Q: What does an optimally tuned hybrid (PBE-based) give for Ga2GeSe [No. 122]?
A: The tuned amount of Fock exchange in the short range is 24.9 % and the spread Ω of the Wannier function used in the optimal tuning is 4.49 Å².